Computed values

When polar orthorhombic Hf0.25Zr0.75O2 with Si substituting for 6.25% of the cations (stress-free, one quasi-random Zr23Hf7Si2O64 cell, single domain, axis 1 the long one and 3 along the polarization as counted from fluorite) is calculated with r2SCAN+rVV10 (remark: not checked against measurements; a more distorted form of the stress-free polar phase is lower), the thin-film piezoelectric coefficient d33,f along c, substrate-clamped is -5.51 pm/V.